Computed values

β-GaSe by r2SCAN+D4 -> elastic shear modulus 19 GPa, E 46 GPa